r2SCAN+rVV10 predicts that Ac₂TeSe [R-3m] has a magnetic moment of 0.00 μ_B/atom.
r2SCANh predicts that CrAl₃₅As₁₈P₁₈ [Pm] (remark: the magnetic order is undecided) has a magnetic moment of 0.04 μ_B/atom.
r2SCAN gives alpha-Bi₂O₃ a magnetic moment of 0.00 μ_B/atom.
r2SCANh predicts that Ag₈Cd₄Si₄TeS₁₅ [Cm] has a magnetic moment of 0.00 μ_B/atom.
r2SCAN+rVV10 gives Hf₃Se₄ [I4₁32] a magnetic moment of 0.00 μ_B/atom.
r2SCAN+rVV10 gives ReSeS [P-1] a magnetic moment of 0.00 μ_B/atom.
r2SCAN gives NiIrGe₂ [Pmc2₁] a magnetic moment of 0.00 μ_B/atom.
r2SCAN gives Nb₃Be₃B [Fd-3m] a magnetic moment of 0.00 μ_B/atom.
r2SCANh gives Al₃₂Ge₁₅CS₁₆ [P-4] a magnetic moment of 0.00 μ_B/atom.
r2SCAN gives Nb₃V₅ [Cmmm] (remark: the magnetic order is undecided) a magnetic moment of 0.00 μ_B/atom.
r2SCAN predicts that Ho2CoC [P63/mmc] (remark: 4f moments left out; the magnetic order is undecided) has a magnetic moment of 0.27 μ_B/atom.
r2SCAN predicts that NiSi₃₅C₃₆ [P3m1] (remark: the magnetic order is undecided) has a magnetic moment of 0.03 μ_B/atom.
r2SCAN+rVV10 predicts that high-temperature Ru₂Ge₃ has a magnetic moment of 0.00 μ_B/atom.
r2SCAN+rVV10 gives RhBi₃ [Pnma] a magnetic moment of 0.00 μ_B/atom.
r2SCAN+rVV10 gives AgSb₁₅Si₁₆Te₄₈ [R3] a magnetic moment of 0.00 μ_B/atom.
HSE06 gives BaV₈O₁₆ [P-1] a magnetic moment of 0.40 μ_B/atom.
r2SCANh predicts that Mg₁₂HgZn₂₃O₃₆ [Cm] has a magnetic moment of 0.00 μ_B/atom.
r2SCAN predicts that κ-Ga₂O₃ [Pna2₁] has a magnetic moment of 0.00 μ_B/atom.
r2SCAN+rVV10 gives Pt₅S₄ [P2₁/c] a magnetic moment of 0.00 μ_B/atom.
r2SCAN gives Y4Zn3In [Im-3m] a magnetic moment of 0.00 μ_B/atom.
r2SCAN gives SrYCl5 [C2/c] a magnetic moment of 0.00 μ_B/atom.
r2SCAN predicts that RbZn₄As₃ [P4/mmm] has a magnetic moment of 0.00 μ_B/atom.
r2SCAN+rVV10 gives Y₅Hf₃N₈ [R-3m] a magnetic moment of 0.00 μ_B/atom.
r2SCAN+D4 gives Cd₂Si₂As₃P [C2] a magnetic moment of 0.00 μ_B/atom.